Calculated properties

At the rVV10 level, Mg$_{4}$Nb$_{2}$S$_{9}$ [P6$_{3}$/m] shows a theoretical energy gap of 1.6 eV.
At the PBEsol level, Cu$_{10}$Au$_{2}$In$_{3}$Bi [Pmmm] (in the Pd$_{10}$Au$_{2}$In$_{3}$Bi lattice) shows a theoretical energy gap of 0.0 eV.
At the OFR2 level, TaFeN$_{4}$ [P2$_{1}$2$_{1}$2] (in the FeRuN$_{4}$ lattice) shows a theoretical energy gap of 0.0 eV.
At the HSE06 level, Ag$_{3}$P$_{11}$ [Cm] (biaxially strained by -2% in the (100) plane) shows a theoretical energy gap of 1.4 eV.
According to GW (G0W0 from r2SCAN), C$_{46}$H$_{54}$Si$_{2}$ [P-1] has a theoretical energy gap of 2.6 eV.
At the PBEsol level, Ce3Ni2B2N3 [I4/mmm] (+0.5% biaxial strain in the (001) plane) shows a theoretical energy gap of 0.0 eV.
At the TASK level, Zn$_{3}$CdHg$_{2}$S$_{6}$ [P1] shows a theoretical energy gap of 2.2 eV.
According to GFN1-xTB (tight binding), Si$_{2}$GeC$_{3}$ [Cm] (biaxially strained by +0.8% in the (100) plane) has a theoretical energy gap of 2.5 eV.
At the HSE06 level, Cs$_{2}$GeCl$_{5}$Br [I4mm] shows a theoretical energy gap of 3.3 eV.
At the HSE06 level, zincblende InN shows a theoretical energy gap of 0.5 eV. In the lab, it shows a band gap of 0.61 eV (zincblende, direct).
At the HSE06 level, SrAg$_{4}$Ge$_{3}$ [P4/mmm] shows a theoretical energy gap of 0.0 eV.
According to HSE06, Ti2Co [I4/mcm] has a theoretical energy gap of 0.0 eV. Experimentally, Ti2Co (Fd-3m) has a band gap of 0 eV (a metal, no gap).
At the PBEsol level, Ta4MoRuC2N4 [Cm] (+1.5% biaxial strain in the (001) plane, other dimensions held) shows a theoretical energy gap of 0.0 eV.
At the HSE06 level, LiTiIrSn [F-43m] shows a theoretical energy gap of 1.8 eV.
According to PBEsol+DMFT, MoFe4Au [F-43m] (+1% biaxial strain in the (001) plane) has a theoretical energy gap of 0.0 eV.
At the HSE03 level, NiPd$_{2}$Fe [P4/mmm] shows a theoretical energy gap of 0.0 eV.
At the HSE06+D3 level, Rn [Im-3m] shows a theoretical energy gap of 6.1 eV.
According to r²SCAN, Pd$_{6}$Cu$_{2}$B [Fm-3m] (in the Pd$_{6}$Ag$_{2}$B lattice) has a theoretical energy gap of 0.0 eV.
At the OFR2 level, Ag4SiCSe6 [Pm] shows a theoretical energy gap of 0.0 eV.
At the r2SCAN+D3(BJ) level, WSeTe [C2/m] (ordered C2/m structure with 55% unlike-atom pairs) shows a theoretical energy gap of 1.0 eV.
At the PBEsol+DMFT level, PtVMoTe$_{6}$ [Cm] shows a theoretical energy gap of 0.0 eV.
At the GW (G0W0 from r2SCAN) level, α-CF4 [C2/c] (+1.5% biaxial strain in the (001) plane, other dimensions held) shows a theoretical energy gap of 14.6 eV.
According to LDA, D024 ZrPd$_{3}$ has a theoretical energy gap of 0.0 eV.
According to HSE06, PbTiAs$_{2}$O$_{8}$ [C2/m] (biaxially strained by +4.5% in the (010) plane) has a theoretical energy gap of 4.2 eV.